First-principles data

Formula	System	Method	Remark	Result
adsorbate-free cubic-phase TaN(100) with structural distortion	C atom (in C3H9Si; bonded to 3 H and Si; C-Si 1.92 Å) of reacted SiMe3(NHSiMe3) (split into C3H10NSi (on Ta) and C3H9Si (on Ta)), coverage 0.65 per nm²	RPBE ΔSCF on r2SCAN+rVV10 geometries	its lab check passed, but had no case like this; the thin slab distorts; the surface is metastable, as it has a lower form; the slab is probably too thin, so it may be 0.4 eV off; other products may be lower	core-level C 1s binding energy (from the Fermi level, calibrated to one measured line) 284.48 eV
gaseous octafluorocyclobutane (C4F8)	C atom (bonded to 2 F and 2 C; one of 4 alike), isolated molecule	PBEsol ΔSCF on r2SCAN+rVV10 geometries	-	core-level C 1s binding energy (from the vacuum level, calibrated to one measured line) 296.98 eV; core-level C 1s binding-energy shift (relative to C bonded to 4 H in gaseous CH4) 6.14 eV
4H-SiC(0001) surface functionalized with one OH at each top-layer Si site	C atom (in C8H26N4Zr; bonded to 3 H and N; one of 8 alike) of reacted Zr(NMe2)4 (turned into C8H26N4Zr (with H2 from the slab, on O)), coverage 1.02 per nm²	HSE06 ΔSCF on r2SCAN+rVV10 geometries	its lab check passed, but had no case like this; an idealized termination; other products may be lower	core-level C 1s binding energy (from the vacuum level of the adsorbate-free surface, calibrated to one measured line) 290.41 eV; core-level C 1s binding-energy shift (relative to the substrate's own line) 2.56 eV
uncovered (110) face of molybdenum	C atom (bonded to 3 H and C) of intact adsorbed SiMe3(OEt), coverage 0.89 per nm²	PBEsol ΔSCF on r2SCAN+rVV10 geometries	its lab check passed, but had no case like this	core-level C 1s binding energy (from the Fermi level, calibrated to one measured line) 285.10 eV
gaseous butanol (BuOH)	C atom (bonded to 2 H and 2 C; C-C 1.52 Å), isolated molecule	RPBE ΔSCF on r2SCAN+rVV10 geometries	-	core-level C 1s binding energy (from the vacuum level, calibrated to one measured line) 290.36 eV; core-level C 1s binding-energy shift (relative to C bonded to 4 H in gaseous CH4) -0.48 eV
bare α-Al2O3 (0001) substrate	C atom (in C3H9OSi; bonded to 3 H and Si; one of 2 alike) of reacted SiMe3(OMe) (split into C3H9OSi (on Al and O) and CH3 (on Al)), coverage 0.73 per nm²	HSE06 ΔSCF on r2SCAN+rVV10 geometries	its lab check passed, but had no case like this; other products may be lower	core-level C 1s binding energy (from the vacuum level of the adsorbate-free surface, calibrated to one measured line) 289.43 eV
gaseous (cyclopentadienyl)trimethoxotitanium (TiCp(OMe)3)	C atom (bonded to 3 H and O; one of 3 alike), isolated molecule	r2SCAN ΔSCF on r2SCAN+rVV10 geometries	-	core-level C 1s binding energy (from the vacuum level, calibrated to one measured line) 291.78 eV; core-level C 1s binding-energy shift (relative to C bonded to 4 H in gaseous CH4) 0.94 eV; initial-state part of the C 1s shift (relative to C bonded to 4 H in gaseous CH4) 1.68 eV; final-state (screening) part of the C 1s shift (relative to C bonded to 4 H in gaseous CH4) -0.74 eV
clean Si(100)-p(2×2) with buckled dimers	C atom (bonded to 2 H, N and C; one of 2 alike) of intact adsorbed SiH3(NEt2), coverage 0.85 per nm²	HSE06 ΔSCF on r2SCAN+rVV10 geometries	its lab check passed, but had no case like this; at best metastable, as a reacted form is lower	core-level C 1s binding energy (from the vacuum level of the adsorbate-free surface, calibrated to one measured line) 291.00 eV
uncovered (0001) face of ruthenium	C atom (bonded to H and 2 C; one of 3 alike) of intact adsorbed benzene, coverage 0.99 per nm²	RPBE ΔSCF on r2SCAN+rVV10 geometries	its lab check passed, but had no case like this	core-level C 1s binding energy (from the Fermi level, calibrated to one measured line) 284.50 eV
hydroxylated monoclinic HfO2(-111), with 2.3 terminal OH and 2.3 bridging OH per nm²	C atom (in C12H27HfO3; bonded to O and 3 C; one of 3 alike) of the adsorbed product of the step O-H* + Hf(OtBu)4 → O-Hf(OtBu)3* + tBuOH, coverage 0.76 per nm²	r2SCAN ΔSCF on r2SCAN+rVV10 geometries	its lab check passed, but had no case like this; the product may have lower forms	core-level C 1s binding energy (from the vacuum level of the adsorbate-free surface, calibrated to one measured line) 291.84 eV
uncovered (110) face of tungsten	C atom (bonded to 3 H and S) of intact adsorbed MeSH, coverage 0.88 per nm²	RPBE ΔSCF on r2SCAN+rVV10 geometries	its lab check passed, but had no case like this; at best metastable, as a reacted form is lower	core-level C 1s binding energy (from the Fermi level, calibrated to one measured line) 284.99 eV
gaseous tris(ethylcyclopentadienyl)yttrium (Y(EtCp)3)	C atom (bonded to H, 2 C and Y; C-C 1.41 to 1.42 Å, C-Y 2.65 Å; one of 6 alike), isolated molecule	r2SCAN ΔSCF on r2SCAN+rVV10 geometries	its lab check passed, but lacked some of these elements	core-level C 1s binding energy (from the vacuum level, calibrated to one measured line) 289.36 eV; core-level C 1s binding-energy shift (relative to C bonded to 4 H in gaseous CH4) -1.48 eV; initial-state part of the C 1s shift (relative to C bonded to 4 H in gaseous CH4) 0.36 eV; final-state (screening) part of the C 1s shift (relative to C bonded to 4 H in gaseous CH4) -1.84 eV
silanol-terminated SiO2 (α-cristobalite, (101) face) with 4.9 single ≡Si–OH sites per nm²	C atom (in C8H8O2Ru; bonded to O and Ru; one of 2 alike) of the adsorbed product of the step Ru(chd)(CO)3 → Ru(chd)(CO)2* + CO (chd = 1,3-cyclohexadiene), coverage 0.61 per nm²	HSE06 ΔSCF on r2SCAN+rVV10 geometries	its lab check passed, but had no case like this; the product may have lower forms	core-level C 1s binding energy (from the vacuum level of the adsorbate-free surface, calibrated to one measured line) 292.50 eV
hydrogen-passivated Si0.5Ge0.5(100)-2×1 surface (one H on each dimer atom)	C atom (in C5H9N2, which has no bond to the surface; bonded to H and 2 N) of reacted 1,3-dimethylimidazol-2-ylidene (turned into C5H9N2 (with H from the slab, with no bond to the surface)), coverage 0.82 per nm²	PBEsol ΔSCF on r2SCAN+rVV10 geometries	one random arrangement of the alloy; other products may be lower; a charge-transfer final state, so the main line may lie higher	core-level C 1s binding energy (from the vacuum level of the adsorbate-free surface, calibrated to one measured line) 291.15 eV
bare TiN(100) surface	C atom (bonded to 2 C and N) of intact adsorbed aniline, coverage 0.86 per nm²	RPBE ΔSCF on r2SCAN+rVV10 geometries	its lab check passed, but had no case like this	core-level C 1s binding energy (from the Fermi level, calibrated to one measured line) 286.04 eV
hydroxylated anatase TiO2(001), with 4.7 terminal OH per nm²	C atom (in C9H21O6Ti; bonded to 3 H and C; one of 6 alike) of the adsorbed product of the step O-Ti(OiPr)3* + O3 → O-Ti(OiPr)2(OCMe2-OOOH)* (earlier: Ti(OiPr)4 binds at O-H and loses OiPr as iPrOH), coverage 0.78 per nm²	r2SCAN ΔSCF on r2SCAN+rVV10 geometries	its lab check passed, but had no case like this; the real surface's full reconstruction is left out; the product may have lower forms	core-level C 1s binding energy (from the vacuum level of the adsorbate-free surface, calibrated to one measured line) 289.94 eV